{"compound": "InCo2Sb", "space_group": "C2/m", "method": "MACE-MPA-0 (machine-learned potential)", "average volume per atom [Å3/atom]": 16.7}